First-principles data

The (110) surface of GaVO4 (space group Cmcm) (9.2 Å film) was studied in HSE03, where its electron affinity equals 3.3 eV. The neutral O$_{\mathrm{i}}$ defect in ordered Sn$_{0.5}$Ge$_{0.25}$Si$_{0.25}$O$_{2}$ (space group Imm2, no. 44) (36-site supercell, all Δμ = 0 relative to the elemental phases) was studied in r²SCAN, where its ΔE$_{f}$ equals 2.3 eV. Within r2SCAN+rVV10, the neutral Va$_{\mathrm{Zn}}$ defect (14-fold site) in YCo$_{2}$Zn$_{10}$ (space group C2/m, no. 12) (26-site supercell, all Δμ = 0 relative to the elemental phases) is found to have a ΔE$_{f}$ of 1.4 eV. Within GAM, the Al$_{\mathrm{Ga}}$ defect (site 2 of 3) in La$_{2}$Zn$_{3}$Ga$_{4}$Sn (space group C222, no. 21) (site fraction 1/12) (remark: doubtful: it includes the strain energy of another functional's geometry) is found to have a ΔE$_{sub}$ of 0.5 eV. Within PET-MAD-S 1.6 (machine-learned potential), the K$_{\mathrm{Sr}}$ defect in BaSrZnAl (space group R3m, no. 160) (site fraction 1/7) is found to have a ΔE$_{sub}$ of 0.8 eV. ordered LiBSe$_{0.5}$S$_{1.5}$ (space group C2, no. 5) was studied in HSE06, where its calculated energy gap equals 3.2 eV. Within LDA, CaMn$_{2}$Bi$_{2}$(010) (space group P2$_{1}$/m, no. 11) (thickness t = 6.1 Å) (remark: not the ground state) is found to have a mean density of states in a window of roughly ±0.2 eV centred on E$_{F}$ of 0.862 states/eV per atom, a near-E$_{F}$ spin polarization of -11.37 % and a maximum atom-resolved spin moment of 3.963 μB. The Ca$_{\mathrm{Sr}}$ defect in α-Sr$_{2}$VO$_{4}$ (site fraction 1/10) was studied in r²SCAN, where its ΔE$_{sub}$ equals 0.0 eV. The Ta$_{\mathrm{Sn}}$ defect in NiAs-type AuSn (site fraction 1/16) was studied in HSE06 (remark: doubtful), where its ΔE$_{sub}$ equals 2.6 eV. Within HSE06, the neutral He$_{\mathrm{i}}$ defect in K$_{3}$AuSn$_{4}$ (space group Pmmn, no. 59) (supercell of 32 atoms) is found to have a calculated maximum gap around the Fermi energy of 0.797 eV and a calculated occupied-unoccupied gap of 0.797 eV. The Co$_{\mathrm{Mn}}$ defect in MnAu$_{5}$Al (space group P4/mmm, no. 123) (site fraction 1/4) was studied in PBEsol, where its mean density of states in a window of roughly ±0.4 eV centred on E$_{F}$ equals 0.481 states/eV per atom, its near-E$_{F}$ spin polarization equals 18.92 %, its total spin moment per cell equals 2.635 μB and its maximum atom-resolved spin moment equals 4.246 μB. Within PET-OMat-S+D3(BJ) (machine-learned potential), Rb$_{2}$TiBr$_{2}$Cl$_{4}$ (space group I4/mmm, no. 139) is found to have a S-wave velocity of the polycrystalline material of 1.480 km s⁻¹ and an elastic Debye temperature θ$_{D}$ of 160.1 K. The (001) surface of BeTl2GeTe4 (space group I-42m) (16.4 Å film) was studied in LDA, where its calculated E$_{g}$ (direct) equals 0.330 eV. Within PBEsol, Ti3VCo4 (space group P4/mmm) is found to have a B$_{0}$ of 190 GPa. Within WC, the neutral Xe$_{\mathrm{i}}$ defect in BaPbOsO$_{6}$ (space group P312, no. 149) (27-site supercell, all Δμ = 0 relative to the elemental phases) (remark: doubtful: it includes the strain energy of another functional's geometry) is found to have a ΔE$_{f}$ of 1.7 eV. The neutral Bi$_{\mathrm{In}}$ defect in Bi$_{3}$InS$_{6}$ (space group Cmc2$_{1}$, no. 36) (supercell of 40 atoms) was studied in HSE06, where its calculated maximum gap around the Fermi energy equals 1.843 eV and its calculated occupied-unoccupied gap equals 1.843 eV.